| Compound | Space group | System | Method | Result |
|---|---|---|---|---|
| ZnMoSe4 | P2/c | - | PBEsol | theoretical density 6.128 g/cm^3; ⟨dNN⟩ 2.428 Å; a 5.564 Å; cell parameter along the b axis 7.537 Å; length of lattice vector c 6.167 Å; conventional-cell β 90.44 deg |
| Ta-W-Nb compound Ta₂W₂Nb | C2/m, no. 12 | - | r2SCAN | theoretical density 16.05 g/cm^3; ⟨dNN⟩ 2.760 Å; a 13.34 Å; cell parameter along the b axis 4.556 Å; length of lattice vector c 2.829 Å; conventional-cell β 98.03 deg |
| WRu | Pm-3m | - | PBEsol | theoretical density 16.03 g/cm^3; ⟨dNN⟩ 2.676 Å; a 3.090 Å; average W-site bond length (8 nearest neighbors) 2.676 Å |
| Ga2Al2P3As | Fmm2 | - | r2SCAN | theoretical density 3.573 g/cm^3; ⟨dNN⟩ 2.377 Å; a 7.804 Å; cell parameter along the b axis 7.805 Å; length of lattice vector c 11.02 Å; mean bond length at the Ga site for 4-fold coordination 2.390 Å |
| Mg₄Sb₂O | I4/mmm, no. 139 | - | HSE06 | theoretical density 4.417 g/cm^3; ⟨dNN⟩ 2.386 Å; a 4.321 Å; length of lattice vector c 14.37 Å; average Sb-site bond length (9 nearest neighbors) 3.011 Å |
| La₅YSnSiC₂ | Immm, no. 71 | - | r2SCAN | theoretical density 5.874 g/cm^3; ⟨dNN⟩ 2.747 Å; a 7.297 Å; cell parameter along the b axis 7.335 Å; length of lattice vector c 10.08 Å; mean bond length at the Y site for 2-fold coordination 2.425 Å |
| L12 Pt3Ag | Pm-3m | -0.8% uniaxial strain along [001] | r2SCAN | theoretical density 18.44 g/cm^3; ⟨dNN⟩ 2.800 Å; d_min(Ag–first shell) 2.800 Å; longest Ag–neighbour distance in the first coordination sphere 2.816 Å; mean transverse normal strain 0.337 % |
| BaZnAsH | P4/nmm, no. 129 | - | PBEsol | theoretical density 5.686 g/cm^3; ⟨dNN⟩ 2.586 Å; a 4.200 Å; length of lattice vector c 9.225 Å; average Zn-site bond length (4 nearest neighbors) 2.572 Å |
| Mo₂SnPbO₈ (molybdenum tin lead oxide) | P2₁, no. 4 | - | HSE06 | theoretical density 5.028 g/cm^3; ⟨dNN⟩ 1.833 Å; a 7.527 Å; cell parameter along the b axis 7.516 Å; length of lattice vector c 7.543 Å; conventional-cell β 91.23 deg |
| Cd₄SeO₃ | P-43m, no. 215 | - | r2SCAN | theoretical density 6.300 g/cm^3; ⟨dNN⟩ 2.280 Å; a 5.337 Å; mean bond length at the Se site for 4-fold coordination 2.563 Å; mean bond length at the O site for 4-fold coordination 2.239 Å |
| CsTaO3 | Pm-3m | - | HSE06 | theoretical density 8.727 g/cm^3; ⟨dNN⟩ 2.219 Å; a 4.099 Å; average Cs-site bond length (12 nearest neighbors) 2.898 Å |
| CuIrSnS4 | Imma | - | r2SCAN | theoretical density 6.345 g/cm^3; ⟨dNN⟩ 2.365 Å; a 7.199 Å; cell parameter along the b axis 7.225 Å; length of lattice vector c 10.12 Å; average Sn-site bond length (6 nearest neighbors) 2.552 Å |
| BaSr₃Ni₄Si₄ (barium strontium nickel silicide) | I4mm, no. 107 | - | r2SCAN | theoretical density 4.226 g/cm^3; ⟨dNN⟩ 2.598 Å; a 5.690 Å; length of lattice vector c 18.14 Å; mean bond length at the Ba site for 13-fold coordination 3.633 Å; mean bond length at the Sr site for 13-fold coordination 3.524 Å |
| YPbO₂Cl | I4mm, no. 107 | - | HSE06 | theoretical density 6.054 g/cm^3; ⟨dNN⟩ 2.427 Å; a 3.896 Å; length of lattice vector c 13.14 Å; average Y-site bond length (4 nearest neighbors) 2.203 Å |
| SrCd2Br5Cl | Cm | - | r2SCAN | theoretical density 4.234 g/cm^3; ⟨dNN⟩ 2.773 Å; cell parameter along the b axis 4.173 Å; length of lattice vector c 8.248 Å; conventional-cell β 100.6 deg; average Cd-site bond length (7 nearest neighbors) 2.967 Å |
| CuGeSbTe | R3m, no. 160 | - | r2SCAN | theoretical density 5.886 g/cm^3; ⟨dNN⟩ 2.560 Å; a 4.253 Å; length of lattice vector c 20.82 Å; average Sb-site bond length (4 nearest neighbors) 2.669 Å |
| K₂Tl₃InCl₆ (potassium thallium indium chloride) | C2, no. 5 | - | r2SCAN | theoretical density 4.341 g/cm^3; ⟨dNN⟩ 3.145 Å; a 7.792 Å; cell parameter along the b axis 13.62 Å; length of lattice vector c 7.793 Å; conventional-cell β 109.6 deg |
| LiTl2AlCl6 | Fm-3m | - | HSE06 | theoretical density 4.545 g/cm^3; ⟨dNN⟩ 2.589 Å; a 9.858 Å; average Tl-site bond length (12 nearest neighbors) 3.488 Å |
| BaMg₂SbBi | P3m1, no. 156 | - | r2SCAN | theoretical density 5.146 g/cm^3; ⟨dNN⟩ 3.041 Å; a 4.832 Å; length of lattice vector c 8.246 Å; average Ba-site bond length (6 nearest neighbors) 3.557 Å |
| In₄S₃ (indium sulfide) | R-3m, no. 166 | - | r2SCAN | theoretical density 5.536 g/cm^3; ⟨dNN⟩ 2.767 Å; a 3.968 Å; length of lattice vector c 36.65 Å; average S-site bond length (6 nearest neighbors) 2.842 Å |
| BAl₄PSb₄ | R3m, no. 160 | - | r2SCAN | theoretical density 4.173 g/cm^3; ⟨dNN⟩ 2.469 Å; a 4.137 Å; length of lattice vector c 51.29 Å; average B-site bond length (4 nearest neighbors) 2.440 Å |
| V-Ag compound VAg | Pmma, no. 51 | - | PBEsol | theoretical density 8.925 g/cm^3; ⟨dNN⟩ 2.619 Å; a 4.450 Å; cell parameter along the b axis 2.619 Å; length of lattice vector c 5.070 Å; average Ag-site bond length (12 nearest neighbors) 2.770 Å |
| TlSeS | P2₁/c, no. 14 | - | r2SCAN | theoretical density 5.874 g/cm^3; ⟨dNN⟩ 2.496 Å; a 5.330 Å; cell parameter along the b axis 9.471 Å; length of lattice vector c 7.066 Å; conventional-cell β 90.12 deg |
| Zn2ZrO4 | C2/m | - | r2SCAN | theoretical density 5.226 g/cm^3; ⟨dNN⟩ 1.950 Å; a 11.09 Å; cell parameter along the b axis 3.281 Å; length of lattice vector c 5.221 Å; conventional-cell β 107.0 deg |